When a C atom (in C5H9O2; bonded to 3 H and C; one of 3 alike) of reacted tBuCOOH (split into C5H9O2 (on Hf) and H (on O)) on hydroxylated m-HfO2(-111) slab with 2.3 singly coordinated and 2.3 bridge-bonded OH groups per nm² of surface (adsorbate coverage of 0.76 per nm²) is calculated with r2SCAN on r2SCAN+rVV10 geometries (remark: other products may be lower), the net Bader charge of the carbon atom in the ground state is 0.07 e, the net Bader charge of the core-ionized carbon atom, core-hole charge included is -1.08 e, the gain in QTAIM electron population of the adsorbate due to the core hole (exaggerates the charge transfer) is 0.09 and the range (max − min) of C 1s shifts over like atoms in the initial-state approximation is 0.26 eV.
When a C atom (in C3H8N; bonded to 2 H, N and C) of the adsorbed product of the step Hf(NEtMe)4 → Hf(NEtMe)3* + NEtMe* on bare α-Al2O3(0001) (coverage 0.73 per nm²) is calculated with r2SCAN on r2SCAN+rVV10 geometries (remark: the product may have lower forms), the net Bader charge of the carbon atom in the ground state is 0.43 e, the net Bader charge of the core-ionized carbon atom, core-hole charge included is -0.71 e and the gain in QTAIM electron population of the adsorbate due to the core hole (exaggerates the charge transfer) is 0.11.
We ran r2SCAN on r2SCAN+rVV10 geometries on a C atom (in CH3O3S; bonded to 3 H and S) of the adsorbed product of the step OH* + MeSO3H → O3SMe* + H2O on hydroxylated bixbyite In2O3(111) surface with 3.4 bridging OH groups per nm² (adsorbate coverage of 0.56 per nm²) (remark: the product may have lower forms) and found that its net Bader charge of the carbon atom in the ground state is -0.14 e, its net Bader charge of the core-ionized carbon atom, core-hole charge included is -1.16 e and its gain in QTAIM electron population of the adsorbate due to the core hole (exaggerates the charge transfer) is 0.15.
We ran r2SCAN on r2SCAN+rVV10 geometries on a C atom (in C4H10AlO; bonded to 3 H and C; one of 2 alike) of reacted AlMe2(OiPr) (split into C4H10AlO (on O) and CH3 (on Si)) on amorphous SiO2 bearing 4.1 OH groups per square nanometer (adsorbate coverage of 0.69 per nm²) (remark: one small patch, and a learned potential made the glass; the surface is metastable, as it has a lower form; other products may be lower) and found that its net Bader charge of the carbon atom in the ground state is 0.01 e, its net Bader charge of the core-ionized carbon atom, core-hole charge included is -1.12 e, its gain in QTAIM electron population of the adsorbate due to the core hole (exaggerates the charge transfer) is 0.09 and its range (max − min) of C 1s shifts over like atoms in the initial-state approximation is 0.13 eV.
We ran r2SCAN on r2SCAN+rVV10 geometries on a C atom (bonded to 2 H, C and S) of intact adsorbed EtSH on clean TiN(100) (adsorbate coverage of 0.86 per nm²) and found that its net Bader charge of the carbon atom in the ground state is -0.09 e.
When a C atom (bonded to 3 H and Ga; one of 3 alike) of intact adsorbed GaMe3 on Si(100)-2×1 surface saturated with H–Si–Si–OH dimers, all oriented the same way within a row (adsorbate coverage of 0.85 per nm²) is calculated with r2SCAN on r2SCAN+rVV10 geometries, the net Bader charge of the carbon atom in the ground state is -0.40 e, the net Bader charge of the core-ionized carbon atom, core-hole charge included is -1.23 e, the gain in QTAIM electron population of the adsorbate due to the core hole (exaggerates the charge transfer) is 0.08 and the range (max − min) of C 1s shifts over like atoms in the initial-state approximation is 0.24 eV.
When a C atom (bonded to H, 2 C and Hf; one of 5 alike) of intact adsorbed HfCp(NMe2)3 on adsorbate-free CoSi2(111) cut to expose an intact Si-Co-Si sandwich layer (adsorbate coverage of 0.91 per nm²) is calculated with r2SCAN on r2SCAN+rVV10 geometries (remark: the hole is probably overscreened in this small cell; a charge-transfer final state, so the main line may lie higher), the net Bader charge of the core-ionized carbon atom, core-hole charge included is -1.29 e and the gain in QTAIM electron population of the adsorbate due to the core hole (exaggerates the charge transfer) is 0.77.
When a C atom (bonded to 3 H and C) of intact adsorbed MeCHO on a-Si3N4 surface at coverages of 4.3 nm⁻² for NH2 and 4.3 nm⁻² for NH (adsorbate coverage of 0.86 per nm²) is calculated with r2SCAN on r2SCAN+rVV10 geometries (remark: one small patch, and a learned potential made the glass; the surface is metastable, as it has a lower form; at best metastable, as a reacted form is lower), the net Bader charge of the carbon atom in the ground state is -0.04 e, the net Bader charge of the core-ionized carbon atom, core-hole charge included is -1.11 e and the gain in QTAIM electron population of the adsorbate due to the core hole (exaggerates the charge transfer) is 0.24.
We ran r2SCAN on r2SCAN+rVV10 geometries on a C atom (bonded to 2 H and 2 C; one of 2 alike) of intact adsorbed butanal on pristine Ru(0001) (adsorbate coverage of 0.99 per nm²) and found that its net Bader charge of the carbon atom in the ground state is 0.06 e, its net Bader charge of the core-ionized carbon atom, core-hole charge included is -1.08 e, its gain in QTAIM electron population of the adsorbate due to the core hole (exaggerates the charge transfer) is 0.57 and its range (max − min) of C 1s shifts over like atoms in the initial-state approximation is 0.06 eV.
When a C atom (bonded to 3 H and N; C-N 1.45 Å) of intact adsorbed HfCp(NMe2)3 on Mo(110)-(2×1) with 0.5 ML of O in threefold hollow sites (adsorbate coverage of 0.89 per nm²) is calculated with r2SCAN on r2SCAN+rVV10 geometries (remark: at best metastable, as a reacted form is lower), the net Bader charge of the carbon atom in the ground state is 0.42 e.
We ran r2SCAN on an In atom occupying a Si lattice site in 4H-silicon carbide (4H polytype, -1 charge state, Si site with 4 C neighbors at 1.89–1.90 Å) and found that its average Bader charge of 4 C atoms 2.1 Å from the defect center is -2.53 e and its average Bader charge of 11 Si atoms 3.1 Å from the defect center is 2.74 e.
We ran r2SCAN on r2SCAN+rVV10 geometries on a C atom (in CHO2; bonded to H and 2 O) of reacted HCOOH (split into CHO2 (on Mg) and H (on O)) on clean MgO(100) (adsorbate coverage of 0.71 per nm²) (remark: other products may be lower) and found that its net Bader charge of the carbon atom in the ground state is 1.69 e.
When a C atom (bonded to H and 2 C, and to Ni of the surface; one of 2 alike) of intact adsorbed CoCp(CO)2 on bare NiSi(010), in the setting Pnma, whose b is the shortest axis (coverage 0.89 per nm²) is calculated with r2SCAN on r2SCAN+rVV10 geometries (remark: the thin slab distorts; the surface is metastable, as it has a lower form; partly dissociated, with a bond stretched by over 18%; a bond of the surface opens), the net Bader charge of the carbon atom in the ground state is -0.18 e, the net Bader charge of the core-ionized carbon atom, core-hole charge included is -1.22 e, the gain in QTAIM electron population of the adsorbate due to the core hole (exaggerates the charge transfer) is 0.81 and the range (max − min) of C 1s shifts over like atoms in the initial-state approximation is 0.07 eV.
We ran r2SCAN on r2SCAN+rVV10 geometries on a C atom (in C9H9O3Ru; bonded to 2 H, C and Ru; C-C 1.44 Å, C-Ru 2.20 Å) of the adsorbed product of the step Ru(dmbd)(CO)3 → C9H9O3Ru* + H* (Ru(dmbd)(CO)3 dissociates at a C-H bond of one of the diene's methyls; dmbd = 2,3-dimethylbutadiene) on pristine Pt(111) (adsorbate coverage of 0.94 per nm²) (remark: the program warned about the relaxation's electronic state; the product may have lower forms) and found that its net Bader charge of the carbon atom in the ground state is -0.14 e, its net Bader charge of the core-ionized carbon atom, core-hole charge included is -1.17 e and its gain in QTAIM electron population of the adsorbate due to the core hole (exaggerates the charge transfer) is 0.80.
We ran r2SCAN on r2SCAN+rVV10 geometries on a C atom (bonded to H and 2 C, and to Ni of the surface) of intact adsorbed MgCp2 on bare NiAl(110) (coverage 1.08 per nm²) (remark: partly dissociated, with a bond stretched by over 18%) and found that its net Bader charge of the carbon atom in the ground state is -0.13 e, its net Bader charge of the core-ionized carbon atom, core-hole charge included is -1.23 e and its gain in QTAIM electron population of the adsorbate due to the core hole (exaggerates the charge transfer) is 0.64.
We ran r2SCAN on r2SCAN+rVV10 geometries on a C atom (bonded to F, and to 3 Rh of the surface) of intact adsorbed CF on pristine Rh(111) (adsorbate coverage of 1.01 per nm²) and found that its net Bader charge of the carbon atom in the ground state is 0.36 e, its net Bader charge of the core-ionized carbon atom, core-hole charge included is -0.18 e and its gain in QTAIM electron population of the adsorbate due to the core hole (exaggerates the charge transfer) is 1.26.
When a C atom (in C2H6N; bonded to 3 H and N; one of 2 alike) of the adsorbed product of the step SiMe3(NMe2) → SiMe3* + NMe2* on clean InP(110) (adsorbate coverage of 0.68 per nm²) is calculated with r2SCAN on r2SCAN+rVV10 geometries (remark: the product may have lower forms), the net Bader charge of the carbon atom in the ground state is 0.44 e, the net Bader charge of the core-ionized carbon atom, core-hole charge included is -0.77 e and the gain in QTAIM electron population of the adsorbate due to the core hole (exaggerates the charge transfer) is 0.23.
We ran r2SCAN on r2SCAN+rVV10 geometries on a C atom (in CH3Al; bonded to 3 H and Al) of reacted AlHMe2 (split into CH3Al (on Ir), H (on Ir) and CH3 (on Ir)) on bare Ir(111) (coverage 0.98 per nm²) (remark: other products may be lower) and found that its net Bader charge of the carbon atom in the ground state is -0.76 e, its net Bader charge of the core-ionized carbon atom, core-hole charge included is -1.36 e and its gain in QTAIM electron population of the adsorbate due to the core hole (exaggerates the charge transfer) is 0.52.
When a C atom (bonded to O and 2 C, and to Co of the surface; one of 2 alike) of intact adsorbed acetylacetone (enol) on pristine Co(0001) (adsorbate coverage of 1.19 per nm²) is calculated with r2SCAN on r2SCAN+rVV10 geometries, the net Bader charge of the carbon atom in the ground state is 0.46 e, the net Bader charge of the core-ionized carbon atom, core-hole charge included is -0.58 e, the gain in QTAIM electron population of the adsorbate due to the core hole (exaggerates the charge transfer) is 0.98 and the range (max − min) of C 1s shifts over like atoms in the initial-state approximation is 0.11 eV.
We ran r2SCAN on r2SCAN+rVV10 geometries on a C atom (bonded to H, 2 C and Mg; one of 2 alike) of intact adsorbed MgCp2 on bare amorphous InGaZnO4 (coverage 0.86 per nm²) (remark: one small patch, and a learned potential made the glass; partly dissociated, with a bond stretched by over 18%; at best metastable, as a reacted form is lower) and found that its net Bader charge of the carbon atom in the ground state is -0.34 e, its net Bader charge of the core-ionized carbon atom, core-hole charge included is -1.36 e, its gain in QTAIM electron population of the adsorbate due to the core hole (exaggerates the charge transfer) is 0.22 and its range (max − min) of C 1s shifts over like atoms in the initial-state approximation is 0.34 eV.
When a C atom (bonded to 3 H and C; the lower in binding energy of 2 such; one of 2 alike) of gaseous 2,4-dimethyl-1,3-pentadiene (Hdmpd) (gas phase, single molecule) is calculated with r2SCAN on r2SCAN+rVV10 geometries, the net Bader charge of the carbon atom in the ground state is 0.01 e, the net Bader charge of the core-ionized carbon atom, core-hole charge included is -1.13 e and the range (max − min) of C 1s shifts over like atoms in the initial-state approximation is 0.08 eV.
When a C atom (in C2H6N; bonded to 3 H and N; one of 2 alike) of the adsorbed product of the step Hf(NMe2)4 → Hf(NMe2)3* + NMe2* on TiO2(110) (rutile, clean surface) (adsorbate coverage of 0.87 per nm²) is calculated with r2SCAN on r2SCAN+rVV10 geometries (remark: the product may have lower forms), the net Bader charge of the carbon atom in the ground state is 0.34 e, the net Bader charge of the core-ionized carbon atom, core-hole charge included is -0.76 e and the gain in QTAIM electron population of the adsorbate due to the core hole (exaggerates the charge transfer) is 0.24.
When a C atom (in C2H5Zn; bonded to 2 H, C and Zn) of reacted ZnEt2 (split into C2H5Zn (on Cu) and C2H5 (on Cu)) on pristine Cu(111) (adsorbate coverage of 0.67 per nm²) is calculated with r2SCAN on r2SCAN+rVV10 geometries (remark: other products may be lower), the net Bader charge of the carbon atom in the ground state is -0.29 e, the net Bader charge of the core-ionized carbon atom, core-hole charge included is -1.12 e and the gain in QTAIM electron population of the adsorbate due to the core hole (exaggerates the charge transfer) is 0.65.
We ran r2SCAN on interstitial C in IrSi (Pnma) (most stable site, C next to 3 Ir and 2 Si) and found that its q_Bader(C) is -1.03 e and its Bader atomic volume of carbon is 9.2 Å³.
We ran r2SCAN on interstitial C (C_i) diffusion in cubic cobalt monosilicide (#198) (rate-limiting transition state for 3D diffusion, C with 2 Co and 2 Si neighbors) and found that its q_Bader(C) is -1.54 e and its Bader atomic volume of carbon is 9.3 Å³.
We ran r2SCAN on interstitial C in beta-Ga2O3 (C2/m) (charge +2, atom: C with 2 O at 1.27 to 1.31 Å and 1 Ga at 1.96 Å, part of the defect) and found that its net Bader charge on C in the ground state is 1.26 e.
When a C atom (bonded to 3 H and C; 2.9 Å above the adsorbate-free surface's top heavy atom) of intact adsorbed acetone on bare (001) surface of C54-TiSi2 (adsorbate coverage of 0.64 per nm²) is calculated with r2SCAN on r2SCAN+rVV10 geometries (remark: the thin slab distorts; the surface is metastable, as it has a lower form), the net Bader charge of the carbon atom in the ground state is 0.00 e, the net Bader charge of the core-ionized carbon atom, core-hole charge included is -1.12 e and the gain in QTAIM electron population of the adsorbate due to the core hole (exaggerates the charge transfer) is 0.39.
When a C atom (bonded to 3 H and N; one of 2 alike) of gaseous 1-dimethylamino-2-methyl-2-propanol (Hdmamp) (isolated molecule) is calculated with r2SCAN on r2SCAN+rVV10 geometries, the net Bader charge of the carbon atom in the ground state is 0.46 e and the net Bader charge of the core-ionized carbon atom, core-hole charge included is -0.72 e.
When a C atom (bonded to 3 H and Al) of gaseous methylaluminium (AlMe) (gas phase, single molecule) is calculated with r2SCAN on r2SCAN+rVV10 geometries, the net Bader charge of the carbon atom in the ground state is -0.76 e and the net Bader charge of the core-ionized carbon atom, core-hole charge included is -1.38 e.
We ran r2SCAN on r2SCAN+rVV10 geometries on a C atom (bonded to 3 H and C; one of 2 alike) of intact adsorbed iPrOH on bare cubic TaN(100), distorted (coverage 0.65 per nm²) (remark: the thin slab distorts; the surface is metastable, as it has a lower form) and found that its net Bader charge of the carbon atom in the ground state is 0.04 e and its range (max − min) of C 1s shifts over like atoms in the initial-state approximation is 0.24 eV.
When a C atom (bonded to H, N and 2 C; C-N 1.47 Å, C-C 1.52 Å) of gaseous 1,3-diisopropyltriazene (Htriaz) (gas phase, single molecule) is calculated with r2SCAN on r2SCAN+rVV10 geometries, the net Bader charge of the carbon atom in the ground state is 0.35 e and the net Bader charge of the core-ionized carbon atom, core-hole charge included is -0.76 e.
We ran r2SCAN on r2SCAN+rVV10 geometries on a C atom (in C12H15Ru; bonded to H and 2 C; one of 3 alike) of reacted (benzene)(1,3-cyclohexadiene)ruthenium (turned into C12H15Ru (with H from the slab, on Si)) on H/Si0.5Ge0.5(100)-(2×1) with two H per dimer, one on each atom (adsorbate coverage of 0.82 per nm²) (remark: one random arrangement of the alloy; other products may be lower) and found that its net Bader charge of the carbon atom in the ground state is -0.10 e and its range (max − min) of C 1s shifts over like atoms in the initial-state approximation is 0.42 eV.